DFT results

The reaction O-H* + Ru(EtCp)2 → O-Ru(EtCp)* + EtCpH (Ru(EtCp)2 = bis(ethylcyclopentadienyl)ruthenium) on methylated a-SiO2 representing SiOCH, with surface densities of 2.8 nm⁻² for Si-CH3 and 1.4 nm⁻² for OH (in-plane cell area 1.45 nm², pressure of the gas 10 Pa) was studied in transition-state theory on HSE06-D3(BJ)//r2SCAN+rVV10 (remark: not checked against measurements; one patch of a glass that a learned potential made; the slab may have a lower form), where its Arrhenius desorption energy E_des of the gaseous product, T = 250 °C equals 1.45 eV and its log10 k in s⁻¹ for the product desorption step at 250 °C equals 5.2.